Calculations on the band of the antisymmetric Ti-O stretch of O bonded to C and Ti (mixed with the O-C stretch of CH3 bonded to O; one mode per cell) at the reacting site after the step Hf-O-H* + Ti(OMe)4 → Hf-O-Ti(OMe)3* + MeOH (earlier: HfCl4 binds at O-H and loses Cl as HCl, then H2O replaces the grafted group's Cl with OH, releasing HCl (three times)) on OH-terminated α-cristobalite SiO2(101) with 4.9 single Si-OH groups per nm² (slab model with a cell area of 1.6 nm²) with rev-vdW-DF2 (remark: such values missed their lab check in r2SCAN+rVV10; the product may have lower forms) yield an ω_harm of 623 1/cm.

Calculations on the chlorine–phosphorus complex (ClC–PSi) in 4H-SiC (4H polytype, charge 0, Cs symmetry, local vibrational mode: the highest of 3, mostly of atoms other than the defect's P, in a phonon gap) with RPBE at r2SCAN's lattice (remark: its lab check passed, but had no case like this) yield a harmonic vibrational wavenumber of 668 1/cm.

Calculations on the band of the umbrella of GeH3 bonded to Ge (mixed with the umbrella of GeH3 bonded to Si; one mode per cell) at the reacting site after the step Ge2H6(g) → GeH3* + GeH3* (at two bonded surface atoms (bare Si and bare Ge)) on otherwise hydrogen-terminated Si(110) surface (slab model with a cell area of 1.3 nm²) with DFT (PBEsol) (remark: the product may have lower forms) yield an ω_harm of 725 1/cm.

With DFT (PBEsol), we obtain for the band of the rock of NH2 bonded to two Si (one mode per cell) at the reacting site after the step N-MoF5* + N2H4 → N-MoF4(NHNH2)* + HF (earlier: MoF6 binds at N-H and loses F as HF; one surface proton had also moved) on β-Si3N4(0001) with 6.0 NH2 and 6.0 NH per nm² (1.5 nm² cell) (remark: such values missed their lab check in r2SCAN+rVV10; the product may have lower forms; less sure, as it couples to atoms that were held) an ω_harm of 791 1/cm.

With rev-vdW-DF2, we obtain for the band of the symmetric C-H stretch of CH3 bonded to C (2 modes per cell) at the reacting site before the step O-AlMe(OiPr)* + H2O → O-Al(OH)(OiPr)* + CH4 (earlier: AlMe2(OiPr) monomer binds at O-H and loses Me as CH4) on amorphous InGaZnO4 surface carrying 6.9 × 10¹⁴ OH/cm² (slab model with a cell area of 1.2 nm²) (remark: such values missed their lab check in r2SCAN+rVV10; one small patch, and a learned potential made the glass) a mean harmonic wavenumber weighted by IR intensity of 2930 1/cm.

Calculations on the band of the torsion of CH3 bonded to N (the lower in wavenumber of 2 such; 2 modes per cell) at the reacting site after the step Ta(NMe2)5 → Ta(NMe2)4* + NMe2* on clean Ru(0001) surface (slab model with a cell area of 1.0 nm²) with rev-vdW-DF2 (remark: such values missed their lab check in r2SCAN+rVV10; the product may have lower forms) yield a mean harmonic wavenumber weighted by IR intensity of 318 1/cm.

With r2SCAN+rVV10, we obtain for the band of the O-H stretch of OH bonded to two Hf (one mode per cell) at the reacting site after the step O-MoF5* + H2O → O-MoF4(OH)* + HF (earlier: MoF6 binds at O-H and loses F as HF) on hydroxylated m-HfO2(-111) with 2.3 terminal and 2.3 bridging OH groups per nm² (slab model with a cell area of 1.3 nm²) (remark: such values missed their lab check in r2SCAN+rVV10; other bonds also changed, which the equation doesn't show; the product may have lower forms) an ω_harm of 3836 1/cm, an anharmonic frequency (Morse estimate) of 3649 1/cm and a harmonic freq. (deuterated, H → D) of 2793 1/cm.